Mo4ThRb4O16 in C2/c, O interstitial / r²SCAN with HSE06 band edges (remark: further charges may be stable) / (2+/+) defect level above the top of the valence band 0.11 eV / (2+/+) defect level below the bottom of the conduction band 5.04 eV / (+/0) defect level above the top of the valence band 1.45 eV / (+/0) defect level below the bottom of the conduction band 3.69 eV / (0/2-) defect level above the top of the valence band 2.95 eV / (0/2-) defect level below the bottom of the conduction band 2.20 eV
ordered Zr0.5Ti0.5N in P4/mmm, isolated Au solute atom / r2SCAN (remark: it replaces Ti) / solution energy referenced to the solute chemical potential at saturation 2.97 eV / volume change ΔV 6.7 Å³ per solute atom